{"formula": "gas-phase protolysis Mo(N(CH3)2)4 + CH3OH → Mo(N(CH3)2)3(CH3O) + HN(CH3)2", "xc": "PBE0-D3(BJ)//ωB97X-D3(BJ)", "remark": "the same calculation in ωB97M-V missed its lab check on transition metals' reaction enthalpies", "reaction enthalpy at 298 K [kJ/mol]": -12.5}
{"formula": "Mo((CH3)3CN)2(NH) adsorbed on Mo/N-terminated β-Mo2N(001)", "xc": "rev-vdW-DF2", "shortest bond from adsorbate Mo to surface N [Å]": 2.03, "shortest bond from adsorbate Mo to surface Mo [Å]": 2.60, "shortest bond from adsorbate N to surface Mo [Å]": 1.99, "C-C bond length within the adsorbate [Å]": 1.54, "longest Mo-N bond length within the adsorbate [Å]": 2.05, "C-N bond length within the adsorbate [Å]": 1.46}